DFT results

compound & space group & functional & electronic DOS in a window of about ±0.4 eV centered on the Fermi energy [states/eV per atom] & frequency of the highest optical mode at Γ in the computed cell [cm^-1] & alloy formation enthalpy from the P4/nmm parent compounds YScSb and LaScSb [meV per atom] \\
\hline
orthorhombic Sc$_2$YLaSb$_2$ & Imma & r²SCAN & 0.891 & 244.1 & 18.23 \\